compound	symmetry	theory	E_form [eV/atom]
triclinic NiIn2GeO6	#1	r2SCAN+U	-1.8
PtSi2As4	P-3	r2SCAN+rVV10	-0.3